Q: What does DFT (r2SCAN) give for In2Zr6N(111) surface (space group Fm-3m) (t_film = 20.6 Å)?
A: The E_vac − EF is 4.14 eV.

Q: What does hybrid DFT (HSE06) give for MoHfN(110) surface (space group P4/nmm) (t_film = 9.0 Å)?
A: The E_vac − EF is 3.64 eV.

Task: estimate the rVV10 result for the (110) surface of B2 VRu (space group Pm-3m) (6.3 Å film).
Answer: E_vac − EF 4.87 eV

Task: estimate the DFT (r2SCAN) result for Ir8W(001) surface (space group I4/mmm) (t_film = 7.7 Å).
Answer: E_vac − EF 5.41 eV

Q: What does r2SCAN+SOC give for Zr3HfCN3(110) surface (space group P4mm) (t_film = 11.4 Å)?
A: The E_vac − EF is 2.36 eV.

Q: What does DFT (r2SCAN) give for Au3TiMg2(110) surface (space group P4/mmm) (t_film = 8.9 Å)?
A: The E_vac − EF is 4.04 eV.

Task: estimate the DFT (r2SCAN) result for Y5P4S(100) surface (space group I4/m) (t_film = 8.8 Å).
Answer: E_vac − EF 3.34 eV

Q: What does rVV10 give for a sheet of TaFeTe2 (space group P3m1) (1 layer)?
A: The E_vac − EF is 4.51 eV.

Q: What does WC give for W3Ta2Si10(100) surface (space group C2/m) (t_film = 12.5 Å)?
A: The E_vac − EF is 4.65 eV.

Task: estimate the DFT (PBEsol) result for PdRuAs(110) surface (space group F-43m) (t_film = 12.1 Å).
Answer: E_vac − EF 4.77 eV

Task: estimate the SG4 result for AlTi2(10-10) surface (space group P-62m) (t_film = 4.3 Å).
Answer: E_vac − EF 3.43 eV

Q: What does DFT (r2SCAN) give for IrMoTi3(001) surface (space group Cmcm) (t_film = 8.8 Å)?
A: The E_vac − EF is 4.52 eV.